DFT results

| Formula | Space group | Functional | Result |
|---|---|---|---|
| NaOsH2Cl8 | C2/m, monoclinic | r2SCAN+rVV10 shifted to the HSE06 gap | theoretical onset energy in excess of the band gap E_g 0.31 eV; absorption threshold for vertical transitions at α = 10 μm⁻¹ 2.40 eV; absorption coefficient at 589 nm from direct transitions 0.76 per μm; ideal PCE at 0.5 μm absorber thickness (direct transitions only) 16.4 % |
| Y8MnIn3 | P6_3mc, hexagonal | r²SCAN | magnetization 0.072 T; spin polarization at the Fermi level -78 % |
| CaAg5Ga7 | Imm2 | r²SCAN | interband part of Im ε(ω) at a photon energy of 3 eV 13; interband part of Im ε(ω) at a photon energy of 5 eV 3.8 |
| AlRh2O6 | P42/mnm | r²SCAN | worst-axis ρ_0λ 49.5 ×10⁻¹⁶ Ω m² |
| C24H38N6O4P2PdS4 | P-1, triclinic | r2SCAN+rVV10 shifted to the HSE06 gap | absorption threshold for vertical transitions at α = 1 μm⁻¹ 3.78 eV; theoretical onset energy in excess of the band gap E_g 0.53 eV; absorption threshold for vertical transitions at α = 10 μm⁻¹ 4.01 eV; absorption coefficient at 589 nm from direct transitions 0.00 per μm; ideal PCE at 0.5 μm absorber thickness (direct transitions only) 0.5 % |
| Cu3GaS4 | I-42m, tetragonal | r²SCAN | L* value 30; CIELAB a* 16; b* coordinate in CIELAB colour space -9; C* value in CIELAB color space 19 |
| Rh(SH)S | R3m, rhombohedral | r2SCAN+rVV10 | V_zz(Rh) 4.52 ×10²¹ V/m²; η of the EFG at Rh 0.00; V_zz(H) 1.26 ×10²¹ V/m²; η of the EFG at H 0.00; absolute value of the nuclear quadrupole coupling constant of hydrogen 0.087 MHz; highest ν_NQR(H) 0.065 MHz |
| LiCeOS | P4/nmm, tetragonal | r²SCAN | conduction-band effective mass 3.20 m₀ |
| Rb2GaSb2 | Pnma, orthorhombic | r2SCAN+rVV10 shifted to the HSE06 gap | long-wavelength index of refraction 2.75; high-frequency dielectric constant ε_∞ 7.56; real part of the complex refractive index at 589 nm 3.33; long-wavelength refractive-index anisotropy 0.886; birefringence Δn at 589 nm 1.660; absorption threshold for vertical transitions at α = 1 μm⁻¹ 1.55 eV |
| Tl5Br2F3 | C2/m | r2SCAN+rVV10 | energy above the convex hull 42 meV atom⁻¹; cohesive energy E_c 3.21 eV/atom; mass per unit volume 8.02 g cm⁻³; ΔH_f (incl. SOC) -1.387 eV/atom |
| PdPtSe4 | P2/m, monoclinic | r2SCAN+rVV10 | λ at the reflectance dip 690 nm; reflectivity at the bottom of the spectral dip 54 % |
| Zr3C2N | C2/c, monoclinic | r²SCAN | volume per atom 13 A^3/atom |
| NaLiMgGe | F-43m | HSE | theoretical bandgap 0.3 eV |
| C7H9FO2 | C2/c, monoclinic | r2SCAN+rVV10 shifted to the HSE06 gap | long-wavelength index of refraction 1.76; high-frequency dielectric constant ε_∞ 3.08; real part of the complex refractive index at 589 nm 1.84; long-wavelength refractive-index anisotropy 0.530; birefringence Δn at 589 nm 0.685; absorption threshold for vertical transitions at α = 1 μm⁻¹ 3.57 eV |
| AlNb2Te4 | P2_1/c, monoclinic | r2SCAN+rVV10 | average Bader volume of Al 10.8 Å3; average Bader volume of Nb 15.9 Å3; average Bader volume of Te 35.9 Å3 |
| TaIr | Pmma, orthorhombic | r²SCAN | D(E_F) 0.70 per eV per atom |